Relaxed structures from a DFT study of interstitial Si in Al7BN8 (Cm)

They can include metastable forms and reference structures, such as a clean host or a free molecule. Learned potentials proposed many of the starting structures, and made any amorphous part.

A periodic cell (Al105B15N120Si, charge +3, atomic moments summing to 0.5 μB), relaxed in r2SCAN with forces of up to 0.19 eV/Å left:
241
Lattice="9.7746 -9.1373 5.2844 -9.7746 -9.1373 -5.2844 4.8652 -9.1373 -10.5552" pbc="T T T"
N -1.761 -16.919 -13.191
Al -4.904 -16.716 -13.161
Al 0.047 -22.861 -13.145
N -1.845 -19.788 -13.116
N 0.579 -18.093 -12.391
N 0.797 -21.303 -12.304
Si -2.449 -18.337 -12.285
N -4.205 -15.261 -12.294
Al -2.363 -15.201 -12.287
N 0.955 -14.92 -12.125
N 2.952 -21.323 -10.681
N -1.931 -12.183 -10.69
N -1.885 -18.276 -10.605
N 3.083 -18.258 -10.56
Al -4.911 -15.236 -10.574
N -1.762 -15.241 -10.556
N 3 -15.081 -10.624
N 3.104 -24.36 -10.531
Al 0.109 -21.313 -10.542
Al 4.853 -21.33 -10.55
Al 0.014 -18.216 -10.543
Al 0.087 -15.161 -10.45
Al -0.038 -12.138 -10.539
N 3.108 -12.126 -10.501
N 0.598 -19.737 -9.676
N -4.296 -13.743 -9.657
Al -2.421 -13.73 -9.658
N 5.46 -25.914 -9.63
Al 2.468 -22.874 -9.639
N 5.474 -22.825 -9.628
Al 2.485 -19.769 -9.633
N 5.46 -19.824 -9.636
N -4.295 -16.736 -9.646
Al -2.427 -16.692 -9.603
N 0.623 -16.728 -9.649
Al 2.501 -16.745 -9.637
N 5.448 -16.719 -9.639
N 5.492 -13.702 -9.621
N 0.59 -13.621 -9.589
N 0.584 -10.653 -9.63
Al 2.45 -10.639 -9.624
N 5.478 -10.622 -9.619
Al 2.466 -13.559 -9.529
Al 4.942 -22.861 -7.852
Al 0.065 -19.8 -7.866
Al 4.936 -19.786 -7.852
Al 9.805 -19.753 -7.854
Al 9.809 -16.724 -7.857
Al -4.839 -13.709 -7.877
Al -4.83 -10.678 -7.867
Al 4.878 -10.715 -7.865
Al 0.042 -10.649 -7.861
N 3.025 -22.975 -7.795
N 7.914 -22.709 -7.803
Al 9.798 -22.71 -7.846
N 7.891 -19.917 -7.797
N 3.018 -19.668 -7.802
N 3.021 -16.861 -7.807
Al 4.937 -16.76 -7.847
Al 0.067 -16.731 -7.847
N -1.852 -16.629 -7.802
N 7.891 -16.626 -7.801
N 7.906 -13.856 -7.8
N -1.871 -13.849 -7.819
Al 0.038 -13.703 -7.822
Al 4.948 -13.699 -7.837
N -6.744 -10.792 -7.814
N 2.999 -10.782 -7.785
N -1.876 -10.554 -7.832
N 2.993 -7.482 -7.799
N 3.034 -13.559 -7.746
N 0.644 -21.313 -7.005
Al 2.484 -21.321 -6.984
N 5.687 -21.325 -7.013
B 7.309 -21.298 -6.988
N 10.411 -21.238 -6.968
N 0.808 -18.268 -7.026
B 2.436 -18.271 -6.997
N 5.517 -18.273 -6.991
Al 7.355 -18.267 -6.979
N 10.57 -18.241 -7.007
N -4.085 -15.238 -7.026
B -2.451 -15.233 -6.998
N 0.647 -15.221 -6.99
Al 2.487 -15.223 -6.961
N 5.688 -15.231 -7.004
B 7.316 -15.244 -6.991
N 10.401 -15.22 -6.986
Al 7.358 -12.269 -6.959
B -7.322 -12.182 -7.013
N -4.244 -12.198 -7.02
Al -2.406 -12.202 -7.008
N 0.804 -12.173 -7
B 2.428 -12.175 -6.962
N 5.526 -12.179 -6.974
B -2.442 -9.178 -7.041
N -4.08 -9.14 -6.991
N 0.64 -9.137 -7.014
Al 2.469 -9.133 -6.981
N 5.579 -9.144 -7.01
N -1.891 -9.225 -5.493
N 2.962 -18.27 -5.406
N 12.724 -18.249 -5.389
N -1.92 -15.242 -5.412
N 7.842 -15.226 -5.394
N -6.786 -12.194 -5.421
N 2.964 -12.181 -5.378
N 2.961 -6.095 -5.407
N 3.116 -21.324 -5.259
Al 4.991 -21.32 -5.256
Al 0.118 -18.271 -5.26
Al 4.861 -18.269 -5.273
N 7.995 -18.27 -5.257
Al 9.867 -18.251 -5.254
Al 14.613 -18.273 -5.276
Al -0.019 -15.238 -5.272
Al 9.739 -15.217 -5.274
Al -4.888 -12.218 -5.309
N -1.75 -12.233 -5.289
Al 0.12 -12.209 -5.253
Al 4.86 -12.193 -5.252
Al 0.021 -9.173 -5.303
N -6.649 -9.147 -5.282
Al 0.123 -6.085 -5.262
N 3.128 -15.229 -5.245
Al 5.002 -15.232 -5.24
N 8.003 -12.18 -5.244
Al -4.781 -9.189 -5.239
N 3.084 -9.143 -5.246
Al 4.933 -9.146 -5.211
N -1.779 -6.101 -5.229
Al -2.253 -7.716 -4.54
Al -7.335 -7.641 -4.473
N 0.605 -19.82 -4.363
Al 2.485 -19.829 -4.378
N 5.475 -19.771 -4.359
Al 7.352 -19.762 -4.38
Al -2.407 -16.785 -4.368
Al 7.362 -16.783 -4.362
N 0.604 -16.73 -4.356
Al 2.483 -16.719 -4.364
N 10.351 -16.708 -4.352
Al 12.222 -16.703 -4.363
N -4.285 -13.696 -4.366
Al -2.401 -13.703 -4.376
Al 2.485 -13.747 -4.351
N 10.362 -13.716 -4.354
Al -2.362 -10.754 -4.41
Al -7.295 -10.664 -4.432
N -4.232 -10.729 -4.397
N 0.591 -10.655 -4.356
N 0.583 -7.65 -4.384
Al 2.466 -7.643 -4.369
N 0.579 -4.54 -4.352
Al 2.477 -4.537 -4.374
N 5.483 -16.779 -4.338
N 0.606 -13.746 -4.348
N 5.486 -13.686 -4.329
Al 7.365 -13.684 -4.35
N 5.487 -10.682 -4.347
Al 7.361 -10.729 -4.304
Al 2.472 -10.64 -4.35
N -4.319 -7.613 -4.138
B -5.247 -8.335 -3.011
Al -4.789 -10.673 -2.656
N -1.821 -7.862 -2.73
Al 0.063 -16.762 -2.581
Al 9.822 -16.759 -2.579
Al 4.947 -16.746 -2.562
Al 0.062 -13.715 -2.575
Al 9.826 -13.688 -2.576
Al 0.092 -10.714 -2.581
Al 4.942 -10.658 -2.559
Al 0.073 -7.657 -2.604
Al 4.932 -7.633 -2.572
Al 0.115 -4.552 -2.56
N -1.854 -16.865 -2.522
N 7.904 -16.882 -2.512
N 3.033 -16.627 -2.515
N 3.038 -13.847 -2.506
Al 4.951 -13.738 -2.548
N -1.86 -13.612 -2.524
N 7.909 -13.586 -2.502
N -1.846 -10.913 -2.547
N 7.921 -10.793 -2.497
N 3.025 -10.546 -2.512
N 3.013 -7.752 -2.528
N 3.01 -4.454 -2.528
Al -3.525 -7.293 -2.432
N -1.814 -4.572 -2.422
N 0.656 -18.268 -1.708
Al 2.492 -18.282 -1.734
Al -2.401 -15.237 -1.701
N 0.822 -15.238 -1.727
B 2.447 -15.231 -1.73
Al 7.374 -15.229 -1.697
N 10.568 -15.221 -1.731
B 12.197 -15.221 -1.714
B -2.426 -12.243 -1.734
N 0.659 -12.211 -1.705
Al 2.499 -12.2 -1.693
N 5.702 -12.194 -1.718
B 7.329 -12.192 -1.698
Al -2.303 -9.355 -1.729
N 0.805 -9.164 -1.739
B 2.443 -9.155 -1.714
N 5.533 -9.141 -1.714
Al 7.374 -9.137 -1.69
N 0.613 -6.119 -1.734
Al 2.476 -6.108 -1.714
N 0.825 -3.026 -1.723
Al -2.395 -2.883 -1.664
N 5.533 -15.255 -1.642
B -2.443 -5.451 -1.366
N 2.982 -15.23 -0.109
N 7.858 -12.187 -0.097
N 2.962 -9.142 -0.122
Al 0.105 -15.222 0.017
N 3.139 -12.19 0.034
Al 5.015 -12.178 0.036
Al 9.76 -12.171 -0.001
Al 0.13 -9.139 0.02
Al 4.867 -9.137 0.003
N 8.017 -9.133 0.025
Al 0.04 -6.056 0.014
N 3.11 -6.099 0.012
Al 4.995 -6.103 0.015
Al 0.124 -3.029 0.029
Al 4.86 -15.216 0.065
Al 2.478 -13.668 0.91
Al 7.39 -13.719 0.945
Al 2.482 -10.695 0.913
N 5.494 -10.629 0.929
Al 7.375 -10.611 0.917
Al 2.482 -7.588 0.913
N 5.484 -7.641 0.921
Al 2.505 -4.604 0.911
N 5.514 -13.733 0.968
Al 9.852 -10.63 2.696
N 7.936 -10.473 2.756
B 7.334 -9.093 3.558

A periodic cell (Al42B6N48Si, charge +4), relaxed in HSE06 with forces of up to 0.13 eV/Å left:
97
Lattice="9.7657 0 0.0055 4.8829 -9.1373 0.0027 -0.0177 0 -10.5579" pbc="T T T"
Al 4.966 -6.101 -10.549
Al 9.666 -6.097 -10.49
N 12.832 -6.133 -10.49
N 7.989 -3.108 -10.547
Al 9.861 -3.099 -10.523
N 3.095 -0.029 -10.536
Al 12.398 -7.756 -9.842
Al 7.265 -7.653 -9.779
N 5.418 -7.682 -9.666
N 5.464 -1.579 -9.651
Al 7.339 -1.632 -9.694
Al 2.439 -1.547 -9.702
Al 2.458 -4.623 -9.608
N 5.423 -4.566 -9.616
Al 7.308 -4.561 -9.65
N 10.349 -4.643 -9.567
N 10.334 -1.538 -9.62
N 10.178 -7.646 -9.337
B 9.344 -8.181 -8.18
N 12.791 -7.916 -8.031
N 7.966 -7.806 -7.915
Al 4.873 -7.643 -7.904
Al 4.964 -1.608 -7.904
Al 9.746 -1.588 -7.879
Al 4.968 -4.597 -7.829
N 7.866 -4.478 -7.791
Al 9.76 -4.491 -7.83
N 7.838 -1.801 -7.818
N 3.052 -1.478 -7.835
Al 11.156 -7.267 -7.715
N 3.048 -4.648 -7.682
N 10.228 -8.919 -7.156
N 5.513 -6.167 -7.018
Al 7.359 -6.084 -6.983
N 5.68 -3.054 -6.984
B 7.307 -3.106 -6.978
N 10.39 -3.012 -6.962
Al 7.403 -0.24 -7.007
Si 2.41 -0.07 -6.968
N 0.669 -0.03 -7.011
Al 2.451 -3.009 -6.922
N 10.712 -5.809 -6.813
B 12.177 -5.487 -6.603
N 7.829 -3.057 -5.41
N 7.847 -9.131 -5.301
N 12.786 -9.126 -5.287
Al 4.896 -6.073 -5.262
N 7.971 -6.114 -5.267
N 12.761 -5.975 -5.331
Al 9.736 -9.078 -5.241
N 3.085 -3.016 -5.212
Al 4.968 -3.044 -5.229
Al 9.723 -3.039 -5.236
Al 0.021 -0.001 -5.21
Al 9.824 -6.043 -5.149
N 5.434 -7.594 -4.356
Al 7.351 -4.597 -4.353
N 5.453 -1.462 -4.397
Al 7.33 -1.511 -4.361
Al 7.311 -7.552 -4.299
N 10.359 -7.602 -4.347
Al 12.229 -7.617 -4.339
N 5.479 -4.582 -4.349
N 10.339 -4.516 -4.273
Al 2.44 -1.567 -4.278
N 10.332 -1.531 -4.342
Al 2.451 -4.456 -4.233
Al 4.917 -7.64 -2.563
Al 9.806 -7.609 -2.551
Al 4.94 -4.571 -2.568
Al 4.928 -1.55 -2.589
Al 9.802 -1.541 -2.562
N 12.767 -7.757 -2.515
N 7.889 -7.491 -2.498
N 7.884 -4.739 -2.512
Al 9.795 -4.605 -2.503
N 3.016 -4.445 -2.45
N 3.015 -1.686 -2.481
N 7.879 -1.42 -2.548
B 7.319 -0.067 -1.774
N 5.676 -6.107 -1.734
B 7.302 -6.094 -1.733
Al 12.23 -6.104 -1.681
B 2.427 -3.079 -1.685
N 5.521 -3.052 -1.72
Al 7.356 -3.078 -1.714
N 10.57 -3.066 -1.702
N 0.644 -0.023 -1.733
Al 2.477 -0.026 -1.722
N 5.681 -0.008 -1.732
N 10.39 -6.134 -1.622
N 7.843 -0.122 -0.234
N 7.814 -6.105 -0.118
N 2.951 -3.093 -0.097
Al 4.845 -3.086 -0.02
Al 4.972 -0.082 -0.015
Al 9.76 -0.075 -0.035

A periodic cell (Al42B6N48Si, charge +3, net moment 1 μB), relaxed in HSE06:
97
Lattice="9.7657 0 0.0055 4.8829 -9.1373 0.0027 -0.0177 0 -10.5579" pbc="T T T"
N 3.073 -0.03 -10.551
Al 4.961 -6.111 -10.544
Al 9.687 -6.106 -10.484
N 12.833 -6.136 -10.495
N 7.994 -3.112 -10.547
Al 9.863 -3.094 -10.521
Al 4.939 -0.072 -10.514
Al 12.319 -7.745 -9.825
N 5.424 -7.678 -9.659
Al 7.275 -7.661 -9.749
N 5.486 -1.608 -9.665
Al 7.348 -1.63 -9.69
Al 2.438 -1.542 -9.698
Al 2.46 -4.63 -9.606
N 5.427 -4.575 -9.621
Al 7.313 -4.567 -9.65
N 10.349 -4.633 -9.567
N 10.331 -1.532 -9.621
N 10.271 -7.637 -9.405
B 9.352 -8.349 -8.28
N 12.763 -7.884 -8.013
N 7.978 -7.788 -7.91
Al 4.847 -7.633 -7.904
Al 9.749 -1.581 -7.875
Al 4.944 -1.539 -7.923
Al 4.975 -4.583 -7.829
N 7.862 -4.476 -7.791
Al 9.756 -4.491 -7.83
N 7.851 -1.791 -7.815
N 3.022 -1.488 -7.83
Al 11.067 -7.302 -7.707
N 3.048 -4.649 -7.685
N 10.303 -8.958 -7.105
N 5.514 -6.159 -7.02
Al 7.373 -6.107 -6.997
B 7.298 -3.092 -6.988
N 5.673 -3.031 -6.999
N 10.385 -3.013 -6.958
Al 7.388 -0.227 -6.998
N 0.664 -0.02 -7.01
Si 2.415 -0.046 -6.994
Al 2.447 -3.013 -6.921
N 10.707 -5.81 -6.814
B 12.173 -5.508 -6.621
N 7.826 -3.052 -5.404
N 7.853 -9.128 -5.31
N 12.798 -9.13 -5.273
Al 4.897 -6.072 -5.27
N 7.972 -6.107 -5.266
N 12.76 -5.978 -5.333
Al 4.909 -9.136 -5.21
Al 9.752 -9.078 -5.248
N 3.088 -3.017 -5.213
Al 4.973 -3.033 -5.241
Al 9.72 -3.035 -5.235
Al 9.825 -6.043 -5.149
N 5.439 -7.59 -4.356
N 5.476 -4.578 -4.355
Al 7.349 -4.595 -4.357
N 5.452 -1.461 -4.381
Al 7.329 -1.507 -4.353
Al 7.319 -7.551 -4.306
N 10.356 -7.6 -4.335
Al 12.227 -7.619 -4.341
N 10.34 -4.513 -4.275
Al 2.447 -1.562 -4.286
N 10.337 -1.53 -4.34
Al 2.454 -4.458 -4.24
Al 4.915 -7.638 -2.565
Al 4.941 -4.572 -2.572
Al 4.929 -1.545 -2.573
Al 9.801 -1.538 -2.559
N 12.766 -7.752 -2.516
Al 9.81 -7.615 -2.537
N 7.89 -7.491 -2.502
N 7.885 -4.738 -2.512
Al 9.795 -4.603 -2.504
N 3.017 -4.444 -2.455
N 3.014 -1.683 -2.485
N 7.879 -1.422 -2.539
B 7.31 -0.066 -1.752
N 5.678 -6.108 -1.732
B 7.307 -6.1 -1.727
Al 12.232 -6.102 -1.681
B 2.428 -3.077 -1.685
N 5.521 -3.059 -1.722
Al 7.355 -3.079 -1.71
N 10.571 -3.063 -1.702
N 0.637 -0.019 -1.733
Al 2.471 -0.022 -1.724
N 5.675 -0.011 -1.708
N 10.393 -6.126 -1.627
N 7.848 -0.11 -0.223
N 7.825 -6.114 -0.117
N 2.951 -3.093 -0.099
Al 4.85 -3.091 -0.018
Al 9.752 -0.06 -0.028

A periodic cell (Al42B6N48Si, charge +2), relaxed in HSE06:
97
Lattice="9.7657 0 0.0055 4.8829 -9.1373 0.0027 -0.0177 0 -10.5579" pbc="T T T"
Al 5.038 -6.098 -10.539
N 12.942 -6.098 -10.545
N 8.001 -3.062 -10.541
Al 9.874 -3.081 -10.517
N 3.12 -0.002 -10.465
Al 12.356 -7.692 -9.868
N 10.522 -7.592 -9.813
Al 7.417 -7.547 -9.727
Al 7.349 -4.527 -9.653
Al 7.346 -1.571 -9.685
Al 2.446 -1.547 -9.664
N 5.534 -7.657 -9.611
Al 2.481 -4.656 -9.619
N 10.361 -4.63 -9.59
N 5.469 -4.55 -9.614
N 5.467 -1.556 -9.645
N 10.338 -1.527 -9.598
N 8.483 -7.055 -8.147
N 12.688 -7.804 -8.028
Al 10.582 -7.325 -8.023
Al 4.823 -7.649 -7.894
Al 4.917 -1.584 -7.898
Al 9.702 -1.603 -7.861
Al 4.971 -4.607 -7.835
Al 9.743 -4.547 -7.845
N 7.844 -4.351 -7.776
N 3.005 -1.661 -7.814
N 7.787 -1.706 -7.79
N 3.054 -4.743 -7.71
B 8.62 -8.271 -7.486
N 10.035 -8.937 -7.098
N 5.535 -6.176 -7.019
Al 7.383 -5.986 -7.008
B 7.283 -3.058 -6.999
N 10.359 -3.053 -6.969
N 5.652 -3.044 -6.988
N 0.641 -0.072 -6.972
Al 7.338 -0.091 -7.015
N 10.703 -5.901 -6.875
Al 2.423 -3.16 -6.917
Si 2.375 -0.291 -6.83
B 12.165 -5.689 -6.709
N 12.757 -6.045 -5.358
N 7.815 -3.061 -5.402
Al 4.895 -6.107 -5.274
N 7.966 -6.139 -5.269
N 7.882 -0.005 -5.28
Al 9.836 -6.084 -5.201
N 3.069 -3.063 -5.204
Al 4.955 -3.067 -5.236
Al 9.703 -3.065 -5.247
Al 4.825 -0.001 -5.184
Al 9.761 -0.03 -5.181
N 2.925 -0.117 -5.135
N 10.346 -7.634 -4.351
N 5.473 -4.61 -4.358
Al 7.349 -4.611 -4.364
N 5.455 -1.515 -4.368
Al 7.328 -1.529 -4.36
N 5.438 -7.619 -4.349
Al 7.316 -7.588 -4.284
Al 12.217 -7.637 -4.347
Al 2.461 -4.529 -4.27
N 10.348 -4.546 -4.324
N 10.306 -1.571 -4.319
Al 2.415 -1.657 -4.193
Al 4.934 -7.64 -2.554
Al 9.837 -7.609 -2.553
Al 4.951 -4.579 -2.567
Al 9.811 -4.58 -2.554
Al 4.942 -1.564 -2.563
N 12.786 -7.758 -2.529
N 7.918 -7.492 -2.489
N 7.9 -4.709 -2.539
N 3.035 -4.441 -2.48
Al 9.8 -1.532 -2.533
N 7.89 -1.416 -2.545
N 3.026 -1.702 -2.42
B 7.342 -0.063 -1.759
N 5.697 -0.031 -1.759
N 5.712 -6.106 -1.742
B 7.34 -6.075 -1.731
N 10.43 -6.085 -1.727
Al 12.266 -6.096 -1.697
B 2.45 -3.073 -1.665
N 5.538 -3.069 -1.707
Al 7.373 -3.068 -1.709
N 10.582 -3.061 -1.702
N 0.675 -0.016 -1.717
Al 2.509 -0.01 -1.667
N 7.861 -6.045 -0.197
N 7.917 -0.098 -0.236
N 2.961 -3.091 -0.088
Al 9.765 -6.095 -0.018
Al 4.863 -3.069 -0.001
Al 0.041 -0.034 -0.003
Al 5.027 -0.01 0.002

A periodic cell (Al42B6N48Si, charge +1, net moment 1 μB), relaxed in HSE06 with forces of up to 0.28 eV/Å left:
97
Lattice="9.7657 0 0.0055 4.8829 -9.1373 0.0027 -0.0177 0 -10.5579" pbc="T T T"
Al 4.844 -3.071 -10.554
Al 0.034 -0.032 -10.555
Al 5.007 -0.013 -10.551
Al 5.048 -6.105 -10.537
N 12.947 -6.101 -10.54
N 8.005 -3.063 -10.537
Al 9.88 -3.083 -10.508
N 3.124 -0.006 -10.494
Al 12.364 -7.693 -9.847
N 10.533 -7.601 -9.811
Al 7.455 -7.557 -9.702
N 5.471 -1.56 -9.651
Al 7.351 -1.571 -9.674
N 5.552 -7.658 -9.61
Al 2.482 -4.658 -9.61
N 5.473 -4.553 -9.616
N 10.359 -4.636 -9.588
Al 7.353 -4.536 -9.649
Al 2.462 -1.534 -9.644
N 10.347 -1.528 -9.595
N 8.496 -6.925 -8.215
N 12.712 -7.802 -8.02
Al 10.531 -7.345 -8.014
Al 4.838 -7.652 -7.892
Al 4.909 -1.555 -7.901
Al 9.711 -1.606 -7.853
Al 4.978 -4.6 -7.834
Al 9.717 -4.578 -7.844
N 7.821 -4.322 -7.766
N 3.005 -1.678 -7.794
N 7.8 -1.694 -7.787
N 3.056 -4.752 -7.706
B 8.554 -8.188 -7.494
N 10.121 -8.981 -7.088
N 5.544 -6.171 -7.02
Al 7.403 -5.99 -7.006
N 10.349 -3.075 -6.972
N 5.644 -3.031 -6.99
B 7.277 -3.04 -7.006
N 0.65 -0.072 -6.975
Al 7.296 -0.083 -7.014
N 10.708 -5.914 -6.875
Al 2.415 -3.169 -6.91
Si 2.4 -0.254 -6.848
B 12.168 -5.71 -6.716
N 12.761 -6.054 -5.356
N 7.81 -3.051 -5.392
Al 4.902 -6.11 -5.279
N 7.962 -6.11 -5.254
N 7.899 -0.008 -5.283
Al 9.697 -9.12 -5.221
Al 9.828 -6.096 -5.208
N 3.068 -3.083 -5.197
Al 4.952 -3.059 -5.239
Al 9.699 -3.074 -5.249
Al 9.775 -0.038 -5.189
N 2.918 -0.148 -5.12
N 5.445 -7.621 -4.354
Al 12.219 -7.648 -4.354
N 5.466 -4.606 -4.357
Al 7.341 -4.598 -4.361
N 5.45 -1.503 -4.372
Al 7.324 -1.517 -4.361
Al 7.328 -7.596 -4.312
N 10.348 -7.634 -4.348
N 10.346 -4.556 -4.323
Al 2.458 -4.543 -4.27
N 10.299 -1.584 -4.314
Al 2.409 -1.675 -4.198
Al 4.936 -7.643 -2.563
Al 9.832 -7.613 -2.555
Al 4.944 -4.578 -2.568
Al 9.808 -4.588 -2.552
Al 4.938 -1.561 -2.571
N 12.787 -7.758 -2.529
N 7.913 -7.492 -2.505
N 7.897 -4.697 -2.54
N 3.029 -4.451 -2.475
Al 9.795 -1.536 -2.532
N 7.887 -1.417 -2.539
N 3.021 -1.713 -2.421
B 7.341 -0.063 -1.754
N 5.698 -0.033 -1.756
N 5.702 -6.108 -1.749
B 7.335 -6.076 -1.736
N 10.423 -6.091 -1.717
Al 12.26 -6.104 -1.687
B 2.447 -3.072 -1.66
N 5.532 -3.068 -1.707
Al 7.368 -3.066 -1.701
N 10.575 -3.066 -1.699
N 0.672 -0.018 -1.719
Al 2.508 -0.009 -1.679
N 7.848 -6.048 -0.223
N 7.924 -0.097 -0.232
N 2.96 -3.091 -0.082
Al 9.75 -6.108 -0.001

A periodic cell (Al42B6N48Si, net moment 2 μB), relaxed in HSE06 with forces of up to 0.15 eV/Å left:
97
Lattice="9.7657 0 0.0055 4.8829 -9.1373 0.0027 -0.0177 0 -10.5579" pbc="T T T"
Al 4.998 -6.09 -10.548
Al 9.718 -6.133 -10.528
N 12.898 -6.101 -10.524
Al 4.859 -3.081 -10.539
N 8 -3.074 -10.515
Al 9.874 -3.08 -10.509
N 3.125 -0.004 -10.546
Al 5.011 -0.019 -10.531
Al 9.757 -0.034 -10.542
Al 7.345 -7.555 -9.84
N 10.466 -7.63 -9.685
Al 12.313 -7.618 -9.661
Al 2.479 -1.515 -9.652
N 5.479 -7.648 -9.641
N 5.497 -4.57 -9.619
Al 7.387 -4.588 -9.613
N 10.338 -4.63 -9.606
Al 12.224 -4.641 -9.615
N 5.465 -1.572 -9.632
Al 7.347 -1.58 -9.645
N 10.362 -1.526 -9.601
N 8.266 -6.649 -8.396
Al 10.026 -7.558 -7.902
Al 4.941 -4.587 -7.851
Al 9.734 -1.637 -7.85
B 7.914 -7.87 -7.759
Al 4.963 -7.63 -7.844
N 12.804 -7.511 -7.78
N 3.04 -4.771 -7.78
Al 9.761 -4.623 -7.837
N 3.037 -1.623 -7.798
N 7.852 -1.623 -7.791
Al 4.969 -1.533 -7.848
N 7.86 -4.227 -7.736
N 5.537 -6.102 -6.986
N 10.657 -6.081 -6.965
B 12.243 -6.102 -6.965
Al 7.35 -5.847 -6.966
N 10.392 -3.107 -6.97
N 5.666 -3.044 -6.987
B 7.307 -2.987 -6.998
N 5.534 -0.004 -6.976
Al 2.459 -3.201 -6.943
Si 2.393 -0.204 -6.902
N 0.618 -0.122 -6.947
Al 7.382 -0.002 -6.949
N 12.757 -6.125 -5.367
N 7.839 -3.029 -5.369
Al 4.877 -6.121 -5.264
N 8.01 -6.091 -5.268
Al 9.733 -3.08 -5.25
Al 9.892 -6.114 -5.245
N 3.104 -3.101 -5.223
Al 4.985 -3.069 -5.239
Al 0.035 -0.055 -5.169
N 2.983 -0.124 -5.21
Al 4.9 -0.027 -5.24
N 7.955 -0.022 -5.202
N 5.487 -7.629 -4.356
Al 7.367 -7.593 -4.363
N 5.486 -4.617 -4.354
Al 7.367 -4.593 -4.361
N 10.361 -7.654 -4.335
Al 12.239 -7.659 -4.327
Al 2.483 -4.59 -4.331
N 10.371 -4.574 -4.334
Al 2.464 -1.667 -4.252
N 10.352 -1.597 -4.304
N 5.472 -1.534 -4.324
Al 7.346 -1.519 -4.319
Al 4.953 -7.647 -2.568
Al 9.828 -7.622 -2.557
N 7.912 -4.692 -2.553
Al 4.941 -4.578 -2.576
Al 9.831 -4.608 -2.558
N 12.8 -7.77 -2.494
N 7.912 -7.508 -2.546
N 3.027 -4.468 -2.495
N 3.032 -1.717 -2.455
Al 4.951 -1.567 -2.545
Al 9.819 -1.548 -2.529
N 7.907 -1.413 -2.485
N 5.691 -6.105 -1.759
B 7.34 -6.065 -1.772
N 10.421 -6.115 -1.694
Al 12.257 -6.119 -1.678
B 2.452 -3.083 -1.679
N 5.539 -3.079 -1.695
Al 7.378 -3.077 -1.68
N 10.585 -3.078 -1.701
N 0.667 -0.024 -1.707
Al 2.506 -0.025 -1.721
N 5.709 -0.027 -1.73
B 7.342 -0.034 -1.704
N 7.841 -6.054 -0.307
N 2.971 -3.084 -0.098
N 7.887 -0.043 -0.126

A periodic cell (Al42B6N48Si, charge -1, net moment 1 μB), relaxed in HSE06 with forces of up to 0.10 eV/Å left:
97
Lattice="9.7657 0 0.0055 4.8829 -9.1373 0.0027 -0.0177 0 -10.5579" pbc="T T T"
Al 9.684 -6.154 -10.49
N 12.896 -6.107 -10.522
Al 4.875 -3.099 -10.524
N 7.987 -3.138 -10.48
Al 9.858 -3.1 -10.506
Al 5.006 -0.017 -10.506
Al 9.745 -0.049 -10.546
Al 7.314 -7.561 -9.85
N 5.451 -7.665 -9.654
Al 2.483 -1.518 -9.666
N 10.462 -7.636 -9.646
Al 12.305 -7.623 -9.646
N 5.503 -4.592 -9.61
N 10.348 -4.633 -9.608
Al 12.224 -4.643 -9.617
N 5.469 -1.582 -9.623
Al 7.353 -1.62 -9.629
N 10.365 -1.539 -9.614
Al 7.412 -4.729 -9.538
N 8.071 -6.45 -8.553
Al 9.759 -1.64 -7.854
B 8.061 -7.733 -7.792
Al 10.05 -7.666 -7.82
Al 4.973 -7.617 -7.849
N 12.812 -7.502 -7.77
N 3.04 -4.75 -7.783
Al 4.943 -4.584 -7.846
Al 9.745 -4.643 -7.841
N 3.041 -1.57 -7.817
N 7.886 -1.627 -7.789
Al 4.979 -1.532 -7.836
N 7.868 -4.193 -7.672
N 5.515 -6.094 -6.97
N 10.659 -6.092 -6.973
B 12.237 -6.098 -6.973
Al 7.33 -5.842 -6.964
Al 2.467 -3.162 -6.957
N 10.402 -3.112 -6.972
N 5.664 -3.044 -6.977
B 7.321 -2.97 -6.973
N 0.614 -0.107 -6.962
Si 2.41 -0.07 -6.998
N 5.641 -0.089 -6.923
Al 7.448 -0.019 -6.93
N 12.751 -6.117 -5.356
Al 4.868 -6.114 -5.256
N 7.998 -6.068 -5.258
Al 9.879 -6.12 -5.262
Al 9.735 -3.078 -5.254
N 7.839 -3.002 -5.342
N 2.983 -0.092 -5.268
Al 4.902 -0.025 -5.25
N 3.104 -3.089 -5.23
Al 4.984 -3.056 -5.236
Al 0.06 -0.051 -5.178
N 7.984 -0.016 -5.172
N 5.489 -7.624 -4.358
Al 7.369 -7.587 -4.39
N 5.479 -4.605 -4.351
Al 7.36 -4.574 -4.363
N 10.362 -7.652 -4.335
Al 12.238 -7.654 -4.323
Al 2.474 -4.578 -4.338
N 10.365 -4.577 -4.336
Al 2.474 -1.637 -4.287
N 10.364 -1.594 -4.307
N 5.465 -1.526 -4.303
Al 7.342 -1.505 -4.297
Al 4.944 -7.654 -2.574
Al 9.824 -7.626 -2.555
N 7.909 -7.529 -2.583
N 7.908 -4.693 -2.567
Al 4.931 -4.578 -2.577
Al 9.824 -4.622 -2.556
N 12.793 -7.776 -2.486
N 3.017 -4.469 -2.497
N 3.027 -1.714 -2.472
Al 4.946 -1.57 -2.53
Al 9.82 -1.557 -2.533
N 7.905 -1.428 -2.462
N 5.673 -6.112 -1.779
B 7.339 -6.083 -1.809
N 10.412 -6.124 -1.677
Al 12.247 -6.124 -1.67
B 2.45 -3.09 -1.684
N 5.536 -3.088 -1.687
Al 7.378 -3.105 -1.651
N 10.58 -3.086 -1.702
N 0.66 -0.029 -1.712
Al 2.502 -0.026 -1.732
N 5.703 -0.031 -1.714
B 7.335 -0.047 -1.686
N 7.829 -6.096 -0.386
N 2.981 -3.089 -0.107
N 7.876 -0.062 -0.114
Al 5.016 -6.098 0.003
N 3.136 -0.01 -0.001
